First-principles data

- La2Al3GeH2 (P1), element: H: DFT (r2SCAN) hull distance of the fully H-depleted structure 0.0 meV atom⁻¹
- Mn3SnH (Pm-3m), element: H: DFT (r2SCAN) hull distance of the fully H-depleted structure -18 meV atom⁻¹
- Mn3GaH (P4mm), element: H: DFT (r2SCAN) hull distance of the fully H-depleted structure 28 meV atom⁻¹
- La4Al5Si3H4 (Pmm2), element: H: DFT (PBE) hull distance of the fully H-depleted structure 6 meV atom⁻¹